PBEsol on HSE06 geometries predicts that the Ge(In)–Zn(In) center in bixbyite In2O3 (charge +1, spin 1/2, on the In site with 6 O at a mean 2.18 Å and the In site with 6 O at a mean 2.19 Å, about C1 symmetry, nucleus: In with 6 O at 2.11 to 2.27 Å, 2.27 Å from the atom with the most spin) (remark: a lower, rearranged state exists; the isotropic part lacks core polarization) has an isotropic ¹¹⁵In hyperfine coupling a of -73.5 MHz and an axial ¹¹⁵In hyperfine coupling b (A∥ = a + 2b) of -0.19 MHz.